harmonic transition-state theory on RPBE//rev-vdW-DF2 predicts that the dissociation of adsorbed NH3 into adsorbed NH2 and H on F-precovered Ir(111) (7.8 F atoms per nm²) (1.03 nm² surface supercell) (remark: any barrier to entering the layer is left out) has a base-10 logarithm of the reaction probability per incident gas molecule at 300 °C, if not blocked by the layer of -4.2.

harmonic transition-state theory on optB88-vdW//rev-vdW-DF2 gives the reaction MoO2Cl2* → MoO2Cl* + Cl* on Si-terminated tetragonal MoSi2(112) precovered with 7.3 O per nm² (1.24 nm² cell) (remark: the same calculation in rev-vdW-DF2 missed its lab check on clean surfaces' barriers; the layer has a lower arrangement that the search missed; the surface itself rearranges; may include a further rebuilding of the surface; may be too fast, as any rise to the separated fragments isn't counted) a base-10 logarithm of the reaction probability per incident gas molecule at 300 °C, if not blocked by the layer of 0.0.

harmonic transition-state theory on r2SCAN+rVV10//rev-vdW-DF2 gives the reaction Ru(EtCp)(dmpd)* → Ru(cyclo[C(CHCH3)CHCHCHCH])(dmpd)* + H* on Ru(0001) precovered with 10.1 H per nm² (1.59 nm² cell, dmpd: 2,4-dimethylpentadienyl) (remark: the same calculation in rev-vdW-DF2 missed its lab check on clean surfaces' barriers; the search may have missed a lower arrangement of the layer; any barrier to entering the layer is left out; may be too fast, as any rise to the separated fragments isn't counted) a base-10 logarithm of the reaction probability per incident gas molecule at 300 °C, if not blocked by the layer of 0.0.

harmonic transition-state theory on r2SCAN+rVV10//rev-vdW-DF2 gives CO2* → CO* + O* over Mo(110) with a CO precoverage of 7.1 per nm² (1.12 nm² surface supercell) (remark: the same calculation in rev-vdW-DF2 missed its lab check on clean surfaces' barriers; any barrier to entering the layer is left out; no saddle, as the path falls straight to the products) a base-10 logarithm of the reaction probability per incident gas molecule at 300 °C, if not blocked by the layer of 0.0.

harmonic transition-state theory on r2SCAN+rVV10//rev-vdW-DF2 predicts that the reaction Cu(iPr-amd)* → Cu(CH3CH(CH2)NC(CH3)NCH(CH3)CH3)* + H* on Al-terminated θ-CuAl2(001) precovered with 21.9 Cu per nm² (1.83 nm² cell, iPr-amd: N,N'-diisopropylacetamidinate) (remark: the same calculation in rev-vdW-DF2 missed its lab check on clean surfaces' barriers; the surface itself rearranges; counts from the reactant's rearranged layer; the top may be too high, as its layer is in a higher form than the reactant's; the layer is metastable; may be too fast, as any rise to the separated fragments isn't counted) has a log10 of the reaction probability per gas-surface collision at 300 °C of 0.0.

harmonic transition-state theory on r2SCAN+rVV10//rev-vdW-DF2 predicts that HCl* → Cl* + H* on Cl-precovered Rh(111) (4.0 Cl atoms/nm²) (1.01 nm² surface supercell) (remark: the same calculation in rev-vdW-DF2 missed its lab check on clean surfaces' barriers; any barrier to entering the layer is left out; the saddle is mainly another motion than the bond's breaking; the slab's lower magnetic state isn't used) has a base-10 logarithm of the reaction probability per incident gas molecule at 300 °C, if not blocked by the layer of 0.0.